Calculated properties

crystal  symmetry  case  functional  result
trigonal KLiZrF6  P312, No. 149  -  WC  volume 16.4 Å³ per atom
rhombohedral ScInAl2N4  R3m, No. 160  +1.5% biaxial strain in the (0001) plane  DFT-PBEsol  strain energy E_s 7.022 meV atom⁻¹; mean in-plane stress σ_∥ (positive = tensile) 7.525 GPa
trigonal PtPd2  P-3m1, No. 164  +3% biaxial strain in the (0001) plane  DFT (r2SCAN)  density of states within about 0.2 eV of the Fermi energy 1.794 states/eV per atom; average v_F 3.158 10⁵ m/s; strain energy E_s 23.22 meV atom⁻¹; mean in-plane stress σ_∥ (positive = tensile) 7.770 GPa
low cristobalite (silicon(IV) oxide)  -  +1% biaxial strain in the (100) plane  BKS (force field)  strain energy E_s 0.442 meV atom⁻¹; mean in-plane stress σ_∥ (positive = tensile) 0.536 GPa